| compound | symmetry | system | functional | remark | result |
|---|---|---|---|---|---|
| Co(CO)2(NO) adsorbed on the Co (0001) facet | - | - | RPBE//rev-vdW-DF2 | the same calculation in rev-vdW-DF2 missed its lab check; some starts fell apart, so it may be short-lived | formation energy with Co(s), CH4(g), H2O(g), NH3(g) and H2(g) as reference species 5.90 eV |
| rutile titania | P42/mnm | titanium-site germanium (Ge_Ti) | hybrid DFT (HSE06) | - | minimum Ge–O interatomic distance in charge state +2 1.79 Å; Ge displacement from the ideal lattice site, charge state +2 0.28 Å; minimum Ge–O interatomic distance in charge state 0 1.89 Å; Ge displacement from the ideal lattice site, charge state 0 0.00 Å |